Within r2SCAN+rVV10, the reaction H2(g) + Cl* → H* + HCl(g) (exchange with a surface group; the two bonds swap partners) at a surface Si atom on Cl-terminated Si(001)-(2×1) under +1.5% in-plane strain (2.44 nm² surface cell) is found to have a transition-state interatomic distance of the H–Si bond made in the reaction of 1.71 Å, a transition-state interatomic distance of the H–Cl bond made in the reaction of 1.77 Å, a d(H–H) at the TS (bond cleaved) of 0.89 Å, a d(Si–Cl) at the TS (bond cleaved) of 2.64 Å and a lower bound on the imaginary mode frequency at the first-order saddle point of 632 cm-1.